[MACE-MPA-0 (machine-learned potential)] InGaN2 (space group R3m), O substituting for N (next to 1 Ga and 3 In), 1 in 14: substitution energy E_sub = -2.92 eV
[DFT-LDA] β′-Mg9Si5, Zn_Si center (site 2 of 3), 1 out of 10: substitution energy E_sub = 0.62 eV
[r²SCAN+SOC] Ti6ZnBi (space group No. 187), Pb_Bi center, 1 out of 6 (remark: doubtful: it includes the strain energy of another functional's geometry): substitution energy E_sub = -0.08 eV
[rVV10] tetradymite-type Sb2SeTe2 (space group No. 166), Ge_Sb center, 1 out of 14: substitution energy E_sub = 0.33 eV
[DFT (PBEsol)] Ca4Zn3Sn (space group No. 166), Ga_Zn center (8-fold site), 1 out of 12: substitution energy E_sub = -0.67 eV
[r²SCAN+D3(BJ)] bromellite (BeO), P_O center, 1 out of 36 (remark: doubtful: it includes the strain energy of another functional's geometry): substitution energy E_sub = 11.70 eV
[HSE06 hybrid DFT] Co3Si (space group No. 194), W_Co center, 1 out of 18: substitution energy E_sub = 0.05 eV
[HSE06 hybrid DFT] MgZn7Se2Te6 (space group Cm, monoclinic), B on the Zn site (site 6 of 7), 1/14 substitution: substitution energy E_sub = 4.14 eV
[optB88-vdW] YAuBi2 (space group No. 123), Sn_Bi center, 1 out of 16 (remark: doubtful: it includes the strain energy of another functional's geometry): substitution energy E_sub = -0.09 eV
[r²SCAN+D4] La2Cu2Ga (space group C2/m), Au substituting for Cu, 1 in 14 (remark: doubtful: it includes the strain energy of another functional's geometry): substitution energy E_sub = -1.09 eV
[TM] Mg2Cd3S3Te2 (space group Cm), Bi substituting for S (site 2 of 3), 1 in 9 (remark: doubtful: it includes the strain energy of another functional's geometry): substitution energy E_sub = 2.71 eV
[SCAN+rVV10] CuInSiTe4 (space group No. 82), Pb_In center, 1 out of 5 (remark: doubtful: it includes the strain energy of another functional's geometry): substitution energy E_sub = 1.04 eV
[r²SCAN+D3(BJ)] ε-InSe, Ir_In center (site 2 of 2), 1 out of 16 (remark: doubtful): substitution energy E_sub = 3.00 eV
[r²SCAN-L] cubic BaMoO3, K_Ba center, 1 out of 8 (remark: doubtful: it includes the strain energy of another functional's geometry): substitution energy E_sub = 1.69 eV
[WC] MgZrNb2O8 (space group No. 3), Lu_Zr center, 1 out of 4 (remark: doubtful: it includes the strain energy of another functional's geometry): substitution energy E_sub = 2.26 eV
[r²SCAN+rVV10] Cd5Zn2Se7 (space group No. 160), Bi_Se center (site 3 of 7), 1 out of 21 (remark: doubtful: it includes the strain energy of another functional's geometry): substitution energy E_sub = 2.63 eV
[r2SCAN meta-GGA] Au3Cu13 (space group No. 38), Pd_Au center (next to 2 Au and 10 Cu), 1 out of 6: substitution energy E_sub = -0.35 eV
[MACE-MPA-0 (machine-learned potential)] Zr5C3N2 (space group No. 12), Nb_Zr center (site 3 of 3), 1 out of 15: substitution energy E_sub = 1.03 eV
[DFT (PBEsol)] Nb3Cu2 (space group No. 139), Hf_Nb center (next to 2 Cu and 12 Nb), 1 out of 15: substitution energy E_sub = 0.45 eV
[r2SCAN meta-GGA] KDP-type H6AsNO4, P_N center, 1 out of 4: substitution energy E_sub = 3.12 eV
[r²SCAN-L] Fe2CoGe (space group No. 216), Cd_Ge center, 1 out of 8 (remark: doubtful: it includes the strain energy of another functional's geometry): substitution energy E_sub = 2.01 eV
[HSE06 hybrid DFT] CrN (space group No. 139), Cd_Cr center, 1 out of 16 (remark: doubtful: it includes the strain energy of another functional's geometry): substitution energy E_sub = 5.58 eV
[HSE06 hybrid DFT] Ni6CuIn5 (space group P-6m2), Zn substituting for In (site 2 of 4), 1 in 15: substitution energy E_sub = 0.18 eV
[r2SCAN meta-GGA] BaGa2O4 (space group No. 9), Sn_Ga center (site 1 of 2), 1 out of 8: substitution energy E_sub = 2.02 eV